Calculated properties

formula  symmetry  system  functional  result
Mo2C (dimolybdenum carbide)  Pbcn, no. 60  migration of the Li interstitial, a < c < b  r2SCAN meta-GGA  Q_Bader(Li), lowest-energy state 0.76 e; μ(Li) in the lowest-energy state 0 μB; ground-state relaxation volume 7.5 Å^3; shortest Li-C distance in the lowest-energy state 2.24 Å; shortest Li-Mo distance in the lowest-energy state 2.28 Å
Ge (germanium)  -  defect pair of a substitutional In atom and Li in an interstitial position (In_Ge–Li_i), at the measured lattice, charge 0, atom: Li with 9 Ge at 2.57 to 2.87 Å and 1 In at 2.59 Å, part of the defect  r2SCAN meta-GGA  QTAIM atomic charge of Li in the ground state 0.84 e
ZnSe (zinc selenide)  -  defect pair of Cl incorporated on the Se sublattice and Li incorporated on the Zn sublattice (Cl_Se–Li_Zn), charge 0, atom: Li with 1 Cl at 2.46 Å and 3 Se at 2.48 Å, part of the defect  r2SCAN meta-GGA  QTAIM atomic charge of Li in the ground state 0.86 e
AlN (aluminum nitride)  -  defect pair of Li incorporated on the Al sublattice and O incorporated on the N sublattice (Li_Al–O_N), charge -1, atom: Li with 3 N at 1.98 to 2.01 Å and 1 O at 2.18 Å, part of the defect  r2SCAN meta-GGA  QTAIM atomic charge of Li in the ground state 0.83 e
VN (vanadium nitride)  P-6m2, no. 187  Li incorporated on the vanadium sublattice (Li_V)  r2SCAN meta-GGA  QTAIM atomic charge q(Li) 0.86 e; Li site moment, m(Li) 0.01 μB; relaxation volume 0.2 Å^3; d_min(Li-N) 2.13 Å; d_min(Li-V) 2.57 Å
Ru2Al3  I4/mmm, no. 139  vacancy-assisted Li migration, Al-site substitutional–vacancy pair, vacancy also on the Al site  r2SCAN meta-GGA  Bader atomic charge of lithium in the transition-state configuration 0.83 e; local magnetic moment on Li in the transition state 0 μB; saddle-point relaxation volume -8.0 Å^3; nearest lithium-ruthenium distance at the transition state 2.50 Å; nearest lithium-aluminum distance at the transition state 2.52 Å
TiSi2 (titanium disilicide)  Cmcm, no. 63  vacancy-assisted Li migration, Si-site substitution plus Si vacancy, a < c < b cell convention  r2SCAN meta-GGA  Q_Bader(Li), lowest-energy state 0.82 e; μ(Li) in the lowest-energy state 0 μB; ground-state relaxation volume -2.8 Å^3; shortest Li-Si distance in the lowest-energy state 2.49 Å; shortest Li-Ti distance in the lowest-energy state 2.73 Å
NiSi2 (nickel disilicide)  Fm-3m, no. 225  vacancy-assisted Li migration, Si-site substitutional–vacancy pair, vacancy also on the Si site  r2SCAN meta-GGA  Q_Bader(Li), lowest-energy state 0.83 e; μ(Li) in the lowest-energy state 0 μB; ground-state relaxation volume -13.2 Å^3; shortest Li-Ni distance in the lowest-energy state 2.43 Å; shortest Li-Si distance in the lowest-energy state 2.63 Å
ZnO (zinc oxide)  -  defect pair of Ag incorporated on the Zn sublattice and Li in an interstitial position (Ag_Zn–Li_i), charge 0, atom: Li with 3 O at 1.84 to 1.98 Å, 5 Zn at 2.42 to 2.64 Å and 1 Ag at 2.51 Å, part of the defect  r2SCAN meta-GGA  QTAIM atomic charge of Li in the ground state 0.83 e
GaN (gallium nitride)  -  defect pair of B incorporated on the Ga sublattice and Li in an interstitial position (B_Ga–Li_i), charge +1, atom: Li with 5 N at 1.87 to 2.29 Å, 1 B at 2.11 Å and 5 Ga at 2.25 to 2.54 Å, part of the defect  r2SCAN meta-GGA  QTAIM atomic charge of Li in the ground state 0.81 e